Computed values

Fe<sub>9</sub>O<sub>10</sub> (P-1) / r2SCAN+U+rVV10 / magnetic moment: 0.00 μB per atom
magnesium fluorozirconate (R-3) / r2SCAN / cell volume per atom: 15.3 Å^3/atom
Li3LaAs2 (P-3m1), (01-12) surface / r2SCAN / surface energy γ: 0.71 J m-2
Mo<sub>6</sub>ZnP (Pm-3), (221)-oriented surface / r2SCAN / workfunction: 4.08 eV
half-Heusler FeTiTe / r2SCAN / ΔH<sub>f</sub>: -0.41 eV per atom
Ba4Rh6O19 (I23), (211) surface / r2SCAN / surface energy γ: 0.92 J m-2
MnRhB<sub>2</sub> (Amm2) / r2SCAN / cell volume per atom: 9.4 Å^3/atom
Sn<sub>4</sub>Os<sub>3</sub>O<sub>14</sub> (Pmn2<sub>1</sub>) / r2SCAN / modulus of rigidity (G): 103 GPa / Young's modulus of elasticity: 271 GPa
ScZrC (Pmmn) / r2SCAN / ΔH<sub>f</sub>: -0.66 eV per atom
Na4Mn11O24 (C2/m) / r2SCAN+U / bulk elastic modulus: 68 GPa
cubic ErCu4Ag (No. 216), (111) facet / r2SCAN (remark: on the Er side of (111), nearest to Cu and Er) / r2SCAN dissociative adsorption energy of CH<sub>4</sub> (adjacent fragments): 0.18 eV
Zn<sub>2</sub>Sn<sub>5</sub>P<sub>8</sub> (P-42m) / HSE06 / computed bandgap: 1.34 eV
Nb<sub>4</sub>In<sub>2</sub>SnB<sub>2</sub> (P-6m2) / a learned potential, on slabs that it relaxed and DFT didn't / area-weighted surface energy of the Wulff shape (MLIP-relaxed slabs, no DFT relaxation): 1.58 J m-2 / area fraction of the dominant facet family in the Wulff shape (MLIP-relaxed slabs, no DFT relaxation): 47 % / flatness of the Wulff polyhedron based on surface slabs relaxed only with a machine-learned force field: 1.83 / elongation of the Wulff polyhedron based on surface slabs relaxed by a machine-learned force field instead of DFT: 1 / Wulff particle sphericity Ψ (surface slabs relaxed by a machine-learning force field, not DFT): 0.83
GdMoN3 (C2/c) / r2SCAN / cell volume per atom: 15.0 Å^3/atom
Ti<sub>3</sub>WAl<sub>2</sub>Si<sub>6</sub> (Cm) / r2SCAN / magnetic moment: 0.00 μB per atom
Si<sub>39</sub>C<sub>41</sub> (Cm) / HSE06 / cell volume per atom: 10.2 Å^3/atom